First-principles data

Compound	Space group	Case	Theory	Remark	Result
gaseous Mn(C13H9)(CO)3 (C13H9 has SMILES c1ccc2c(c1)cc1cccc[c-]12)	-	from the crystal with space group P212121, 8 formula units per primitive cell	rev-vdW-DF2	-	dipole moment 4.27 D; mean Mn-C bond length 2.036 Å
silicon	-	gold on a lattice site complexed with vanadium in an interstitial position, total magnetic moment 1 μB for q = +1 and 2 μB for q = 0	DD-r²SCAN	may be a broken-symmetry spin state; such values missed their lab check	vertical emission energy if radiative (electron capture at charge +1) 0.81 eV; vertical photoionization energy (electron release from charge 0) 0.92 eV; vertical emission energy if radiative (hole capture at charge 0) 0.22 eV; vertical photoionization energy (hole release from charge +1) 0.33 eV
BCl3/a-Al2O3, clean amorphous surface	-	coverage 0.90 per nm², reacted: split into BCl2 (on Al and O) and Cl (on Al), 1 B-Cl bond opened	r²SCAN+rVV10	not checked against measurements; one small patch, and a learned potential made the glass; other products may be lower	reactive adsorption energy from the gas (negative if exothermic) -3.24 eV
Ge(111) with a monolayer of H (one on each outermost Ge atom)	-	etch step (*Ge)SiH2F + HF(g) + H2O(g) → *GeH + H2O(g) + SiH2F2(g) (HF breaking the last Si-Ge back bond, with H2O as the proton's relay), 1.25 nm² supercell	HSE06-D3(BJ)//r²SCAN+rVV10 with a CCSD(T) cluster correction	r2SCAN+rVV10 missed its lab check on barriers	activation barrier (from the adsorbed state) 0.89 eV; transition-state energy (relative to the separated reactants) 0.25 eV; reverse barrier (from the adsorbed products) 1.83 eV
a-InGaZnO4 model prepared by cooling at 270 K/ps	-	O atom (bonded to 3 In; 3.01 Å from the defect) at an O vacancy with one H 2.3 Å away (charge -1; as H on metal; the missing O was bonded to 2 In and 2 Zn; the metals nearest to the vacant site are Zn at 1.6 Å, In at 1.8 Å, Zn at 1.9 Å, In at 2.3 Å and Ga at 3.4 Å)	DFT-r2SCAN	such values missed their lab check; a learned potential made the glass; it may ionize in a larger cell; metals trap two of the electrons, and in HSE06 such forms are almost never as stable as charge +1	quadrupole coupling C_Q of ¹⁷O 6.34 MHz; field-gradient asymmetry η 0.51
gas-phase ligand-exchange reaction WO(CH3)3F + Al(CH3)3 → WO(CH3)4 + Al(CH3)2F	-	-	PBE0-D3(BJ)//ωB97X-D3(BJ)	not checked against measurements	reaction enthalpy at 298 K 0.6 kJ/mol
6-cation-layer rutile (P42/mnm) TiO2(110) slab in vacuum	-	2×1 cell, bare, 1 Si_Ti per 38 Å² cell, dopants in the second cation layer	one-shot HSE06 on r²SCAN+rVV10 orbitals and geometries	not checked against measurements	solution energy (taking up α-cristobalite and giving off rutile TiO2) 1.351 eV per Si
monoclinic zirconium oxide	No. 14	chlorine atom occupying an oxygen lattice site complexed with a germanium atom occupying a zirconium lattice site, charge -1, on the O site with 3 Zr at 2.05 to 2.16 Å, atom: Ge with 4 O at 1.92 to 2.32 Å and 1 Cl at 2.49 Å, part of the defect	r²SCAN ΔSCF	such values missed their lab check	core-level Ge 2p binding-energy shift (relative to Ge on Zr's site at charge 0) -1.81 eV; initial-state part of the Ge 2p shift (relative to Ge on Zr's site at charge 0) -1.70 eV; final-state (screening) part of the Ge 2p shift (relative to Ge on Zr's site at charge 0) -0.11 eV
amorphous gallium zinc oxide with an atomic Ga:Zn ratio of 1:1	-	O atom (bonded to 2 Ga and 1 Zn; 1.84 Å from the defect) at an O vacancy (charge +2; the missing O was bonded to 3 Ga; nearest metals Ga at 1.8 Å, Ga at 1.8 Å, Ga at 2.3 Å, Zn at 3.3 Å and Zn at 3.4 Å)	HSE06 on r²SCAN geometries	such values missed their lab check; a learned potential made the glass; includes a lasting rearrangement of the glass	quadrupole coupling C_Q of ¹⁷O 6.03 MHz
amorphous 1:2:1 indium-gallium-zinc oxide	-	O atom (bonded to 3 Ga; 3.23 Å from the defect) at an O vacancy (charge 0; the missing O was bonded to 2 Ga and 1 Zn; nearest metals Zn at 1.6 Å, Ga at 1.7 Å, Ga at 2.3 Å, Ga at 2.8 Å and Zn at 3.7 Å)	LAK on r²SCAN geometries	such values missed their lab check; a learned potential made the glass	quadrupole coupling C_Q of ¹⁷O 3.46 MHz
sphalerite (zinc(II) sulfide)	-	sodium atom occupying a zinc lattice site complexed with a sodium atom occupying a zinc lattice site, lowest-energy structure taken separately for each charge	DFT-r2SCAN	the pair may not be bound; not checked against measurements	relaxation volume (charge -2, Fermi level at the valence band top) 23.8 Å³; relaxation volume (charge -2, Fermi level at the conduction band bottom) 5.1 Å³; slope of the formation energy with tensile biaxial strain in the (001) plane (charge -2, Fermi level at the valence band top, minimum over orientations) -103 meV/%; slope of the formation energy with tensile biaxial strain in the (001) plane (charge -2, Fermi level at the valence band top, maximum over orientations) -76 meV/%; slope of the formation energy with tensile strain under uniaxial stress along [110] (charge -2, Fermi level at the valence band top, minimum over orientations) -53 meV/%; slope of the formation energy with tensile strain under uniaxial stress along [110] (charge -2, Fermi level at the valence band top, maximum over orientations) -27 meV/%
amorphous gallium zinc oxide with an atomic Ga:Zn ratio of 1:2	-	O atom (bonded to 3 Zn; to 4 Zn without the defect; 3.69 Å from the defect) at an O vacancy (charge 0; the missing O was bonded to 1 Ga and 2 Zn; nearest metals Zn at 1.6 Å, Zn at 1.6 Å, Ga at 1.6 Å, Zn at 3.3 Å and Zn at 3.4 Å)	DFT-r2SCAN	such values missed their lab check; a learned potential made the glass	quadrupole coupling C_Q of ¹⁷O 3.00 MHz; field-gradient asymmetry η 0.08
the reaction RhCl(PF3)2* → RhCl(PF3)* + PF3* on Rh(111) precovered with 7.6 CO per nm²	-	1.57 nm² cell	RPBE//rev-vdW-DF2	the barrier may be too high, as the path starts above the reactants' lowest state; an earlier saddle may be higher	activation barrier from the adsorbed reactant 0.75 eV; energy of the transition state relative to the gas-phase reactant 0.85 eV; energy of the transition state less that on the clean surface, both relative to the gas 2.25 eV
bilayer of GaSe-type GaInS2 (S-In-Ga-S from the bottom) on ZrS2 in AbC BccB stacking	-	stacking written from the bottom layer up, anion sites capitalized, lattice mismatch fully accommodated by strain	optB86b-vdW	not checked against measurements	energy relative to AbC AbbA stacking 13.48 meV per unit cell; interlayer spacing between the facing atomic planes 3.047 Å; electrostatic potential step (vacuum above minus below) 379.0 mV; interlayer shear mode of rigid layers 13.6 cm-1; interlayer breathing mode of rigid layers 33.6 cm-1
rutile germanium oxide	-	osmium atom occupying a germanium lattice site, charge 0, spin 1, about D2h symmetry, nucleus: Ge with 6 O at 1.88 to 1.91 Å, 3.44 Å from the atom with the most spin, mean of 4 alike	DFT-HSE06	the isotropic part lacks core polarization	principal ⁷³Ge hyperfine value (smallest in size) 1.20 MHz; principal ⁷³Ge hyperfine value (middle in size) 1.28 MHz; principal ⁷³Ge hyperfine value (largest in size) 1.35 MHz
Co–CH2CHCH2 bond cleavage in adsorbed Co(CH2CHCH2), giving Co* + CH2CHCH2*, on Co/Si-terminated CoSi2(110)	-	-	rev-vdW-DF2	-	Co-C distance in the transition state (breaking bond) 2.63 Å; magnitude of the transition state's imaginary frequency (rigid slab) 64 cm-1; net Bader charge on the adsorbate in the transition state -0.35 e; zero-point correction to the forward barrier -0.01 eV
amorphous gallium zinc oxide with an atomic Ga:Zn ratio of 5:1	-	O atom (bonded to 2 Ga and 1 Zn at 1.83 to 2.01 Å), pristine, quenched model 3	r²SCAN with semicore states	such values missed their lab check; a learned potential made the glass	quadrupole coupling C_Q of ¹⁷O 4.51 MHz
one Si atom on free-standing monolayer h-BN with a divacancy	-	at the transition state for passing through	r²SCAN+rVV10	-	deformation energy of the sheet 1.41 eV; net spin moment 0.00 μB
clean, distorted cubic TaN(100) surface	-	surface Ta atom (bonded to 5 N, and to Sn of the adsorbate; 0.6 Å below the adsorbate-free surface's top heavy atom) beside reacted SnCl4 (split into Cl2Sn (on Ta) and 2 × Cl (on Ta)), adsorbed at an areal density of 0.65/nm²	r²SCAN+rVV10	the thin slab distorts; the surface is metastable, as it has a lower form; other products may be lower	shortest bond length Ta-N 2.18 Å; longest bond length Ta-N 2.29 Å; bond length Ta-Sn (to the adsorbate) 2.91 Å
reaction Ru(CH3)Cp(CO)2* + O* → Ru(cyclo[CCHCHCHCH])(CH3)(CO)2* + OH* on Ru(0001)	-	-	harmonic transition-state theory on r²SCAN+rVV10//rev-vdW-DF2	the same calculation in rev-vdW-DF2 missed its lab check on barriers; a ligand is bound by another atom than usual; an adsorbate's ring lies on the surface, and has nearly left its metal	log10 of the backward rate constant in s⁻¹ (300 °C, per site at unit coverages) -5.7
cubic tantalum metal	No. 229	Ta-site Ga impurity at the mixed dislocation (b = 1/2⟨111⟩, character angle 71°), 1/2⟨111⟩(110) slip system, dislocation line along ⟨111⟩, one defect every 8.5 Å along the dislocation	DFT-PBEsol	-	distance from Ga to its nearest atom (at the core) 2.58 Å; Löwdin charge of Ga (at the core) -0.76 e; distance of its best site from the core's centre 1.4 Å; excess Voronoi volume of its best site in the clean core -4.4 %
fluorite calcium fluoride	-	migration of the Al_{Ca}–V_{Ca} pair, path: the lowest for long-range travel, charge -1	DFT-PBEsol	a rival form or path lies close; not checked against measurements	lowest principal value of the saddle's elastic dipole less the ground state's orientation average (positive if it expands the crystal) -5.2 eV; middle principal value of the saddle's elastic dipole less the ground state's orientation average (positive if it expands the crystal) 3.6 eV; highest principal value of the saddle's elastic dipole less the ground state's orientation average (positive if it expands the crystal) 12.8 eV
amorphous 2:3:1 indium-gallium-zinc oxide	-	In atom (bonded to 5 O; 2.59 Å from the defect) at an O vacancy holding two H (charge 0; as two H on metals; the missing O was bonded to 2 In and 2 Ga; nearest metals Ga at 2.2 Å, In at 2.3 Å, In at 2.4 Å, Ga at 2.5 Å and In at 3.4 Å)	LAK on r²SCAN geometries	such values missed their lab check, which had only other elements; a learned potential made the glass	quadrupole coupling C_Q of ¹¹⁵In 302 MHz
short-circuited Ru(0001)/ZrO2(111)/Ru(0001) capacitor with a polar Pca2_1 film	-	6 cation planes thick, hcp Ru strained to fit the film, abrupt single-domain model, polarization counted from cubic fluorite, with 1/2 O removed for each outermost cation at its top interface, at the bottom electrode	PBEsol on r²SCAN+rVV10 geometries	the same calculation in r2SCAN+rVV10 missed its lab check; includes any change in the interface's bonding	change in the electron barrier on polarization switching (pointing away from the electrode minus toward it) -0.24 eV